DFT results

Within HSE06 (partly with r2SCAN force constants) + T-matrix and Boltzmann transport, Be on Mg's site in MgO [Fm-3m] (neutral, Be relaxed off the site, 1e20 defects/cm³) (remark: the same calculation in r2SCAN missed its lab check) is found to have a lattice thermal conductivity at 300 K (with only the defect's mass change) of 52.3 W/(m K) and a lattice thermal conductivity at 300 K (with only the defect's force-constant change) of 44.3 W/(m K). Within HSE06 (partly with r2SCAN force constants) + T-matrix and Boltzmann transport, a substitutional vanadium impurity at the Zn site in wurtzite ZnO [P63mc] (defects of charge +3 at 1×10²⁰ cm⁻³, no scattering by free electrons or holes, mean over crystal directions) (remark: the same calculation in r2SCAN missed its lab check on dopants that give free carriers; the defect's scattering is probably a little low) is found to have a lattice thermal conductivity at 300 K (free paths limited by boundaries to 20 nm) of 7.30 W/(m K), a lattice thermal conductivity at 300 K (free paths limited by boundaries to 100 nm) of 11.8 W/(m K) and a lattice thermal conductivity at 300 K (free paths limited by boundaries to 1000 nm) of 18.6 W/(m K). Au on C's site in C [Fd-3m] (charge -1, 2 unpaired electrons, no free-carrier scattering, 1e20 defects/cm³) was studied in PBEsol (partly with r2SCAN force constants) + T-matrix and Boltzmann transport (remark: the same calculation in r2SCAN missed its lab check on dopants that give free carriers; leaves out scattering by the defect's spin or reorientation; rough, as its spin state depends on the k-points), where its lattice thermal conductivity at 300 K (free paths limited by boundaries to 20 nm) equals 59.4 W/(m K), its lattice thermal conductivity at 300 K (free paths limited by boundaries to 100 nm) equals 142 W/(m K) and its lattice thermal conductivity at 300 K (free paths limited by boundaries to 1000 nm) equals 221 W/(m K). A Be_C center in 3C-SiC [F-43m] (neutral charge state, spin moment 2 μ_B, defect density 1×10²⁰ cm⁻³) was studied in PBEsol (partly with r2SCAN force constants) + T-matrix and Boltzmann transport (remark: the same calculation in r2SCAN missed its lab check; leaves out scattering by the defect's spin or reorientation; may not be converged in the phonon mesh; from a small supercell, whose images affect the defect strongly), where its lattice thermal conductivity at 300 K (with only the defect's mass change) equals 480 W/(m K) and its lattice thermal conductivity at 300 K (with only the defect's force-constant change) equals 139 W/(m K). Within HSE06 (partly with r2SCAN force constants) + T-matrix and Boltzmann transport, a H_i center in zinc-blende GaP [F-43m] (charge state +1, free-carrier scattering neglected, defect concentration 1 × 10²⁰ cm⁻³) (remark: the same calculation in r2SCAN missed its lab check on dopants that give free carriers; the defect's scattering is probably a little low; rough, as an atom is too loosely held to be harmonic) is found to have a lattice thermal conductivity at 300 K (free paths limited by boundaries to 20 nm) of 6.57 W/(m K), a lattice thermal conductivity at 300 K (free paths limited by boundaries to 100 nm) of 13.5 W/(m K) and a lattice thermal conductivity at 300 K (free paths limited by boundaries to 1000 nm) of 22.3 W/(m K). A Mo_In center in zinc-blende InP (charge state +1, 2 unpaired electrons, free-carrier scattering neglected, defect concentration 1 × 10²⁰ cm⁻³) was studied in PBEsol (partly with r2SCAN force constants) + T-matrix and Boltzmann transport (remark: the same calculation in r2SCAN missed its lab check on dopants that give free carriers; leaves out scattering by the defect's spin or reorientation), where its lattice thermal conductivity at 300 K (with only the defect's mass change) equals 46.7 W/(m K). Within PBEsol (partly with r2SCAN force constants) + T-matrix and Boltzmann transport, a Ge_Zn center in rhombohedral zinc indium gallium oxide (ZnInGaO4) [R3m] (ordered structure, +2 charge state, defect concentration 1×10²⁰ cm⁻³, electron-phonon scattering neglected) (remark: the same calculation in r2SCAN missed its lab check on dopants that give free carriers; the defect's scattering is probably a little low; the real, disordered material conducts heat much less well) is found to have a lattice thermal conductivity at 300 K (perpendicular to c) of 22.0 W/(m K) and a lattice thermal conductivity at 300 K (along c) of 16.1 W/(m K). A Ca_Al center in alpha-Al2O3 (charge state -1, free-carrier scattering neglected, defect concentration 1 × 10²⁰ cm⁻³) was studied in PBEsol (partly with r2SCAN force constants) + T-matrix and Boltzmann transport (remark: the same calculation in r2SCAN missed its lab check on dopants that give free carriers; the defect's scattering is probably a little low), where its lattice thermal conductivity at 300 K (perpendicular to c) equals 29.7 W/(m K) and its lattice thermal conductivity at 300 K (along c) equals 29.2 W/(m K).